Calculated properties

We ran r²SCAN on the (301) surface of Hf2NbSi2 [P4/mbm] and found that its surface energy is 2.47 J/m².